Computed values

Task: estimate the r2SCAN+rVV10//rev-vdW-DF2 result for adsorbed O atom on O-precovered Mo(321), precoverage 10.8 × 10¹⁴ cm⁻² (1.67 nm² surface supercell) (remark: the same calculation in rev-vdW-DF2 missed its lab check on clean surfaces).
Answer: formation energy relative to H₂O(g) and H₂(g) -1.28 eV